Simulation summary

formula  theory  remark  result
AlF3 (01-12) on a KAlF4 (001) substrate  r2SCAN+rVV10  -  separation work 0.154 J m-2; d_min (film–substrate) 2.76 Å; dipole potential step across the interface -0.0192 eV
I4/mmm Rb2HgO2(001) on R-3 Y6WO12(11-20)  r2SCAN+rVV10  -  separation work 0.894 J m-2; d_min (film–substrate) 2.19 Å; dipole potential step across the interface -1.58 eV
P3121 Se(10-10) on Fm-3m NaH(100)  r2SCAN+rVV10  -  separation work 0.259 J m-2; d_min (film–substrate) 2.69 Å; dipole potential step across the interface 0.573 eV
I-42m Cu2ZnGeS4(103) on I-42d CuGaS2(103), fit 2  r2SCAN+rVV10  -  separation work 1.68 J m-2; d_min (film–substrate) 2.25 Å; dipole potential step across the interface -0.711 eV
P63mc GaN(10-10) on I41/amd GdVO4(110)  r2SCAN+rVV10  -  separation work 1.02 J m-2; d_min (film–substrate) 1.87 Å; dipole potential step across the interface -0.780 eV
P-3m1 MgCl2(0001) on P63mc InN(0001)B, fit 2  r2SCAN+rVV10  -  separation work 0.265 J m-2; d_min (film–substrate) 3.51 Å
BiOI (001) on a BaSnO3 (100) substrate  r2SCAN+rVV10  -  separation work 0.382 J m-2; d_min (film–substrate) 3.24 Å; dipole potential step across the interface -0.754 eV
BaF2 (110) on an YF3 (010) substrate, coincidence cell 2  r2SCAN+rVV10  -  separation work 0.509 J m-2; d_min (film–substrate) 2.13 Å; dipole potential step across the interface -1.83 eV
P4/nmm NdOCl(001) on F-43m GaAs(100)  r2SCAN+rVV10  -  separation work 0.527 J m-2; d_min (film–substrate) 2.79 Å; dipole potential step across the interface -0.0912 eV
Im-3m Fe(100) on Pnma CaSnO3(010)  r2SCAN+rVV10  this method failed a lab check: work of separation  separation work 2.07 J m-2
CaS (100) on a ScF3 (100) substrate  r2SCAN+rVV10  -  separation work 0.868 J m-2; d_min (film–substrate) 2.22 Å; dipole potential step across the interface -2.08 eV
hexagonal GaN (10-10) on a MgS (100) substrate  r2SCAN+rVV10  -  separation work 0.970 J m-2; d_min (film–substrate) 2.13 Å; dipole potential step across the interface 0.490 eV
Im-3m Li(100) on Fm-3m CaO(100)  r2SCAN+rVV10  this method failed a lab check: work of separation  separation work 1.03 J m-2
TmMg (100) on a SrO (100) substrate, coincidence cell 2  r2SCAN+rVV10  this method failed a lab check: work of separation  separation work 1.04 J m-2
Al (110) on a BeO (10-10) substrate  r2SCAN+rVV10  this method failed a lab check: work of separation  separation work 0.666 J m-2
InTe (111) on an InF3 (01-12) substrate  r2SCAN+rVV10  this method failed a lab check: work of separation  separation work 0.677 J m-2